Calculated properties

When MnCoNiIn (space group F-43m) is calculated with r2SCAN, the net magnetic moment is 1.31 μB per atom.
When MnCd3O4 (space group Pmmm) is calculated with HSEsol (remark: not the ground state), the net magnetic moment is 0.62 μB per atom.
When Mn2GaGe (space group I4mm) is calculated with HSE06, the net magnetic moment is 2.00 μB per atom.
When cubic Sr6AlFeO2 (space group Fm-3m, no. 225) (-1% uniaxial strain along [111]) is calculated with LDA, the net magnetic moment is 0.22 μB per atom.
We ran rVV10 on orthorhombic LaCoSi2 (space group Cmcm, no. 63) and found that its net magnetic moment is 0.12 μB per atom.
We ran optB88-vdW on tetragonal TiCo3Al2 (space group P4/mmm, no. 123) and found that its net magnetic moment is 0.13 μB per atom.
When tetragonal TiCo4Al3 (space group I4/mmm, no. 139) is calculated with LDA, the net magnetic moment is 0.00 μB per atom.
When Ca2VO4 (space group Fd-3m) is calculated with r2SCAN, the net magnetic moment is 0.14 μB per atom.
We ran HSE06 on L10 NiPd (space group P4/mmm, no. 123) and found that its net magnetic moment is 0.74 μB per atom.
When L12 Pt3Ni (+2.25% shear strain between [110] and [001]) is calculated with HSE06, the net magnetic moment is 0.50 μB per atom.
When tetragonal Mn3Co4Ge (space group I4/mmm, no. 139) (+1.6% biaxial strain in the (100) plane) is calculated with HSE06, the net magnetic moment is 2.26 μB per atom.
We ran HSE06 on tetragonal CoNiAl2 (space group P4/mmm, no. 123) and found that its net magnetic moment is 0.34 μB per atom.
When Cs2V2Br5Cl (space group Amm2) is calculated with HSE06 (remark: not the ground state), the net magnetic moment is 0.60 μB per atom.
When orthorhombic DyTi2Co2 (space group Fmmm, no. 69) is calculated with r2SCAN (remark: doubtful: the cell isn't fully relaxed), the net magnetic moment is 1.03 μB per atom.
We ran r2SCAN on Hf3VC2N2 (space group P4mm) and found that its net magnetic moment is 0.25 μB per atom.
When rhombohedral nickel metasilicate (space group R-3, no. 148) (on the lattice of NiGeO3) is calculated with TASK, the net magnetic moment is 0.40 μB per atom.